DFT results

- Pd8NbTi2 [C2/m, no. 12]: r2SCAN+D3(BJ)-ATM atomic volume 15.0 Å³/atom